formula & space group & system & functional & remark & substitutional energy [eV] \\
\hline
Li₂O & Fm-3m, no. 225 & Fe incorporated on the Li sublattice, site fraction 1/32 & HSE06 hybrid DFT & doubtful: it includes the strain energy of another functional's geometry & 3.6 \\
SnSiTe3 & P-1 & Sb substituting for Sn, 1 in 6 & r2SCAN+SOC & doubtful: it includes the strain energy of another functional's geometry & 0.6 \\